Computed values

triclinic Nd2Co(SO4)2(TeO3)2 [P-1] by r²SCAN+U → minimum S–O interatomic distance 1.47 Å, minimum Te–O interatomic distance 1.88 Å, minimum Co–O interatomic distance 2.07 Å, minimum Nd–O interatomic distance 2.38 Å
monoclinic NaCu(SO4)F [C2/c] by r2SCAN meta-GGA → minimum S–O interatomic distance 1.47 Å, minimum Cu–F interatomic distance 1.88 Å, minimum Na–F interatomic distance 2.20 Å